{"compound": "orthorhombic Hf1 O2", "space_group": "Pca21, no. 29", "system": "In-on-Hf substitution", "method": "HSE", "remark": "some electrons of In_Hf(-3) may be the host's own; the host may rearrange around In_Hf(-3)", "metastable transition level above valence band (-2/-3) [eV]": 5.25, "metastable transition level below conduction band (-2/-3) [eV]": 0.83}
{"compound": "corundum (Al2O3)", "system": "Si-on-Al substitution", "method": "r²SCAN", "metastable transition level above valence band (+1/0) [eV]": 6.78, "metastable transition level above valence band (0/-1) [eV]": 5.79}